Computed values

crystal & symmetry & case & method & remark & result \\
\hline
HfSiO4 & I41/amd & Fe on Hf's site, charge 0, spin 3, about C1 symmetry, nucleus: O with 1 Si at 1.63 Å, 1 Fe at 2.11 Å and 1 Hf at 2.26 Å, 2.11 Å from the atom with the most spin & r2SCAN on HSE06 geometries & the ground state is unsure; the sign means little, as η is near 1 & quadrupole coupling eQVzz/h of ¹⁷O 2.85 MHz \\
amorphous In-Ga-Zn oxide (In:Ga:Zn = 2:3:1) & - & O atom (bonded to 3 Ga; 3.94 Å from the defect) at interstitial H (charge -1; as H on metal; nearest metals In at 1.9 Å, In at 2.0 Å, Ga at 2.7 Å, In at 3.1 Å and Zn at 3.2 Å) & r²SCAN & such values missed their lab check; a learned potential made the glass; usually not the lowest form at this charge; includes a lasting rearrangement of the glass & quadrupole coupling C_Q of ¹⁷O 5.19 MHz; field-gradient asymmetry η 0.36 \\